Simulation summary

vdW-DF-cx gives stannite-type Cu₂ZnGeTe₄ (+1% (110) biaxial strain) an energy relative to the unstrained structure of 1.590 meV per atom and a direction-averaged in-plane stress σip (positive for tension) of 0.917 GPa. DFT-LDA gives PtPd₂Au [P4/mmm] (+1% (001) biaxial strain) (remark: doubtful) an energy relative to the unstrained structure of 1.467 meV per atom.